{"compound": "ZnSnAs2 (zinc tin arsenide)", "space_group": "R3m", "method": "r²SCAN+rVV10", "elastic constant C11 [GPa]": 120, "elastic constant C12 [GPa]": 44.4, "elastic constant C13 [GPa]": 29.3, "elastic constant C33 [GPa]": 113, "elastic constant C44 [GPa]": 27.0, "elastic constant C14 [GPa]": -9.4}
{"compound": "Cu3Al", "space_group": "R-3m", "method": "DFT (r2SCAN)", "elastic constant C11 [GPa]": 266, "elastic constant C12 [GPa]": 110, "elastic constant C13 [GPa]": 67.8, "elastic constant C33 [GPa]": 293, "elastic constant C44 [GPa]": 42.7, "elastic constant C14 [GPa]": -58.3}